DFT results

[DFT (r2SCAN)] Ta4NbMo3 intermetallic (Pmmm): lattice constant a = 3.237 Å, lattice constant b = 4.580 Å, lattice constant c = 9.157 Å
[vdW-DF-C09] yttrium tungsten hafnium nitride (Y3WHf3N8) (R-3m) (remark: doubtful: it includes the strain energy of another functional's geometry): energy of formation = -1.9 eV per atom